First-principles data

MgSr$_2$TeO$_6$ [C2/m, monoclinic]
functional: DFT-HSE06
calculated E$_g$^dir: 4.672 eV